ScNi (Pm-3m), at 4 GPa | DFT (PBEsol) (remark: without LO-TO splitting) | highest zone-center phonon frequency: 213 cm-1